First-principles data

According to PBEsol, N-substituted o-Hf0.5Zr0.5O2 (Pca2₁, polar) with N on 3.12% of anion sites and compensating vacancies on 1.56% of O sites ((001) thin film under +2% epitaxial strain, equal biaxial, one Hf16Zr16O61N2 SQS supercell, single-domain, Cartesian 1 along the longest lattice vector of the polar cell, 3 along +P with fluorite as the zero of polarization) (remark: not checked against measurements) has a stiffness tensor element c11 of 277 GPa, a stiffness tensor element c22 of 356 GPa, a stiffness tensor element c33 of 352 GPa, a stiffness tensor element c23 of 112 GPa, a stiffness tensor element c13 of 84 GPa and a stiffness tensor element c12 of 89 GPa.
According to r2SCAN+rVV10, gallium-doped wurtzite Al0.75Sc0.25N (16.7% of cation sites) ((0001) film, equibiaxial strain -3%, one SQS realization (Al28Sc12Ga8N48), single polarization domain) (remark: not checked against measurements) has a stiffness tensor element c11 of 358 GPa, a stiffness tensor element c12 of 175 GPa, a stiffness tensor element c13 of 135 GPa, a stiffness tensor element c33 of 338 GPa and a stiffness tensor element c44 of 80 GPa.
According to LDA, polar orthorhombic (Pca21) ZrO2 with Y on 6.25% of the cation sites, Si on 3.12% of the cation sites and compensating vacancies on 1.56% of the O sites (stress-free, one quasi-random Zr29Y2SiO63 cell, single domain, axis 1 the long one and 3 along the polarization as counted from fluorite) (remark: not checked against measurements) has a stiffness tensor element c11 of 349 GPa, a stiffness tensor element c22 of 380 GPa, a stiffness tensor element c33 of 376 GPa, a stiffness tensor element c23 of 135 GPa, a stiffness tensor element c13 of 128 GPa and a stiffness tensor element c12 of 150 GPa.
According to PBEsol, wurtzite GaN ((0001) film at -3% biaxial strain, single domain) (remark: not checked against measurements) has a stiffness tensor element c11 of 393 GPa, a stiffness tensor element c12 of 173 GPa, a stiffness tensor element c13 of 108 GPa, a stiffness tensor element c33 of 448 GPa and a stiffness tensor element c44 of 85 GPa.
According to LDA, wurtzite AlN with Li on 4.17% of the cation sites and Ta on 4.17% of the cation sites (stress-free, one quasi-random Al44Li2Ta2N48 cell, single domain) (remark: not checked against measurements) has a stiffness tensor element c11 of 362 GPa, a stiffness tensor element c12 of 140 GPa, a stiffness tensor element c13 of 115 GPa, a stiffness tensor element c33 of 312 GPa and a stiffness tensor element c44 of 107 GPa.
At the LDA level, polar orthorhombic (Pca21) HfO2 with B on 12.5% of the cation sites and compensating vacancies on 3.12% of the O sites (fully relaxed, one Hf28B4O62 special quasirandom structure (SQS), single-domain, x_1 along the long axis and x_3 along P, with P referenced to fluorite) (remark: not checked against measurements) shows a stiffness tensor element c11 of 340 GPa, a stiffness tensor element c22 of 317 GPa, a stiffness tensor element c33 of 366 GPa, a stiffness tensor element c23 of 108 GPa, a stiffness tensor element c13 of 116 GPa and a stiffness tensor element c12 of 115 GPa.
At the HSE06 level, Pca2₁ ZrO2 with 6.25% Ti on the cation sites (fully relaxed, one Zr30Ti2O64 special quasirandom structure (SQS), single-domain, x_1 along the long axis and x_3 along P, with P referenced to fluorite) (remark: not checked against measurements) shows a stiffness tensor element c11 of 284 GPa, a stiffness tensor element c22 of 384 GPa, a stiffness tensor element c33 of 383 GPa, a stiffness tensor element c23 of 119 GPa, a stiffness tensor element c13 of 71 GPa and a stiffness tensor element c12 of 101 GPa.
According to r2SCAN, yttrium-doped wurtzite GaN (16.7% of cation sites) ((0001) film, equibiaxial strain 0%, one SQS realization (Ga40Y8N48), single polarization domain) (remark: not checked against measurements) has a stiffness tensor element c11 of 286 GPa, a stiffness tensor element c12 of 130 GPa, a stiffness tensor element c13 of 111 GPa, a stiffness tensor element c33 of 281 GPa and a stiffness tensor element c44 of 77 GPa.
At the HSE06 level, gadolinium-doped wurtzite Ga0.75Sc0.25N (12.5% of cation sites) (zero external stress, random alloy modelled by one Ga30Sc12Gd6N48 SQS, no domain walls) (remark: not checked against measurements) shows a stiffness tensor element c11 of 257 GPa, a stiffness tensor element c12 of 136 GPa, a stiffness tensor element c13 of 118 GPa, a stiffness tensor element c33 of 207 GPa and a stiffness tensor element c44 of 76 GPa.
According to r2SCAN+rVV10, La,Ta-codoped polar orthorhombic HfO2 (Pca2₁) with 6.25% La and 6.25% Ta on the cation sites ((001) thin film under -2% epitaxial strain, equal biaxial, one Hf28La2Ta2O64 SQS supercell, single-domain, Cartesian 1 along the longest lattice vector of the polar cell, 3 along +P with fluorite as the zero of polarization) (remark: not checked against measurements) has a stiffness tensor element c11 of 447 GPa, a stiffness tensor element c22 of 415 GPa, a stiffness tensor element c33 of 415 GPa, a stiffness tensor element c23 of 158 GPa, a stiffness tensor element c13 of 146 GPa and a stiffness tensor element c12 of 199 GPa.
At the PBEsol level, polar orthorhombic (Pca21) HfO2 with Si on 6.25% of the cation sites ((001) film at 0% biaxial strain, one quasi-random Hf30Si2O64 cell, single domain, axis 1 the long one and 3 along the polarization as counted from fluorite) (remark: not checked against measurements) shows a stiffness tensor element c11 of 296 GPa, a stiffness tensor element c22 of 372 GPa, a stiffness tensor element c33 of 374 GPa, a stiffness tensor element c23 of 132 GPa, a stiffness tensor element c13 of 87 GPa and a stiffness tensor element c12 of 120 GPa.
According to PBEsol, wurtzite Al0.75Sc0.25N alloyed with Zn and Zr at 2.08% and 2.08% of the cation sites, respectively (zero external stress, random alloy modelled by one Al34Sc12ZrZnN48 SQS, no domain walls) (remark: not checked against measurements) has a stiffness tensor element c11 of 304 GPa, a stiffness tensor element c12 of 145 GPa, a stiffness tensor element c13 of 128 GPa, a stiffness tensor element c33 of 221 GPa and a stiffness tensor element c44 of 95 GPa.
At the HSE06 level, gadolinium-doped wurtzite Al0.75Sc0.25N (2.08% of cation sites) (zero external stress, random alloy modelled by one Al35Sc12GdN48 SQS, no domain walls) (remark: not checked against measurements) shows a stiffness tensor element c11 of 324 GPa, a stiffness tensor element c12 of 145 GPa, a stiffness tensor element c13 of 129 GPa, a stiffness tensor element c33 of 245 GPa and a stiffness tensor element c44 of 103 GPa.
At the r2SCAN+rVV10 level, scandium-doped wurtzite AlN (50% of cation sites) ((0001) film, equibiaxial strain -1%, one SQS realization (Al24Sc24N48), single polarization domain) (remark: not checked against measurements) shows a stiffness tensor element c11 of 289 GPa, a stiffness tensor element c12 of 165 GPa, a stiffness tensor element c13 of 142 GPa, a stiffness tensor element c33 of 140 GPa and a stiffness tensor element c44 of 107 GPa.
At the r2SCAN+rVV10 level, wurtzite AlN alloyed with Li and Hf at 2.08% and 4.17% of the cation sites, respectively (zero external stress, random alloy modelled by one Al45Hf2LiN48 SQS, no domain walls) (remark: not checked against measurements) shows a stiffness tensor element c11 of 382 GPa, a stiffness tensor element c12 of 139 GPa, a stiffness tensor element c13 of 113 GPa, a stiffness tensor element c33 of 340 GPa and a stiffness tensor element c44 of 116 GPa.
At the PBEsol level, polar orthorhombic (Pca21) ZrO2 with Al on 6.25% of the cation sites and compensating vacancies on 1.56% of the O sites ((001) thin film under -1% epitaxial strain, equal biaxial, one Zr30Al2O63 SQS supercell, single-domain, Cartesian 1 along the longest lattice vector of the polar cell, 3 along +P with fluorite as the zero of polarization) (remark: not checked against measurements) shows a stiffness tensor element c11 of 345 GPa, a stiffness tensor element c22 of 378 GPa, a stiffness tensor element c33 of 391 GPa, a stiffness tensor element c23 of 137 GPa, a stiffness tensor element c13 of 109 GPa and a stiffness tensor element c12 of 151 GPa.
At the LDA level, polar orthorhombic (Pca21) HfO2 with Er on 6.25% of the cation sites and compensating vacancies on 1.56% of the O sites ((111) thin film under +2% epitaxial strain, equal biaxial, one Hf30Er2O63 SQS supercell, single-domain, Cartesian 1 along the longest lattice vector of the polar cell, 3 along +P with fluorite as the zero of polarization) (remark: not checked against measurements) shows a stiffness tensor element c11 of 348 GPa, a stiffness tensor element c22 of 386 GPa, a stiffness tensor element c33 of 383 GPa, a stiffness tensor element c23 of 123 GPa, a stiffness tensor element c13 of 105 GPa and a stiffness tensor element c12 of 133 GPa.
At the LDA level, polar orthorhombic (Pca21) ZrO2 with Sr on 3.12% of the cation sites and compensating vacancies on 1.56% of the O sites ((111) film at 0% biaxial strain, one quasi-random Zr31SrO63 cell, single domain, axis 1 the long one and 3 along the polarization as counted from fluorite) (remark: not checked against measurements) shows a stiffness tensor element c11 of 382 GPa, a stiffness tensor element c22 of 369 GPa, a stiffness tensor element c33 of 358 GPa, a stiffness tensor element c23 of 125 GPa, a stiffness tensor element c13 of 127 GPa and a stiffness tensor element c12 of 158 GPa.
According to r2SCAN, Sc,Nb-codoped polar orthorhombic HfO2 (Pca2₁) with 6.25% Sc and 6.25% Nb on the cation sites (fully relaxed, one Hf28Sc2Nb2O64 special quasirandom structure (SQS), single-domain, x_1 along the long axis and x_3 along P, with P referenced to fluorite) (remark: not checked against measurements) has a stiffness tensor element c11 of 369 GPa, a stiffness tensor element c22 of 408 GPa, a stiffness tensor element c33 of 402 GPa, a stiffness tensor element c23 of 130 GPa, a stiffness tensor element c13 of 103 GPa and a stiffness tensor element c12 of 138 GPa.
According to HSE06, polar orthorhombic (Pca21) ZrO2 with N on 3.12% of the anion sites and H on 3.12% of the anion sites (stress-free, Zr32O60N2H2 cell, single domain, axis 1 the long one and 3 along the polarization as counted from fluorite) (remark: not checked against measurements) has a stiffness tensor element c11 of 358 GPa, a stiffness tensor element c22 of 398 GPa, a stiffness tensor element c33 of 403 GPa, a stiffness tensor element c23 of 134 GPa, a stiffness tensor element c13 of 105 GPa and a stiffness tensor element c12 of 136 GPa.
According to r2SCAN, wurtzite AlN with Mg on 8.33% of the cation sites and V on 4.17% of the cation sites (stress-free, one quasi-random Al42Mg4V2N48 cell, single domain) (remark: not checked against measurements) has a stiffness tensor element c11 of 374 GPa, a stiffness tensor element c12 of 134 GPa, a stiffness tensor element c13 of 108 GPa, a stiffness tensor element c33 of 338 GPa and a stiffness tensor element c44 of 113 GPa.
According to PBEsol, boron-doped wurtzite AlN (4.17% of cation sites) ((0001) film, equibiaxial strain -1%, one SQS realization (Al46B2N48), single polarization domain) (remark: not checked against measurements) has a stiffness tensor element c11 of 404 GPa, a stiffness tensor element c12 of 153 GPa, a stiffness tensor element c13 of 110 GPa, a stiffness tensor element c33 of 391 GPa and a stiffness tensor element c44 of 110 GPa.
According to r2SCAN, wurtzite Al0.67Sc0.33N alloyed with Zn and Ti at 8.33% and 8.33% of the cation sites, respectively (zero external stress, random alloy modelled by one Al24Sc16Ti4Zn4N48 SQS, no domain walls) (remark: not checked against measurements) has a stiffness tensor element c11 of 289 GPa, a stiffness tensor element c12 of 149 GPa, a stiffness tensor element c13 of 132 GPa, a stiffness tensor element c33 of 174 GPa and a stiffness tensor element c44 of 96 GPa.
According to r2SCAN, the polar o-phase of ZrO2 (Pca2₁) ((001) thin film under 0% epitaxial strain, equal biaxial, single-domain, Cartesian 1 along the longest lattice vector, 3 along +P with fluorite as the zero of polarization) (remark: not checked against measurements) has a stiffness tensor element c11 of 357 GPa, a stiffness tensor element c22 of 388 GPa, a stiffness tensor element c33 of 381 GPa, a stiffness tensor element c23 of 126 GPa, a stiffness tensor element c13 of 103 GPa and a stiffness tensor element c12 of 137 GPa.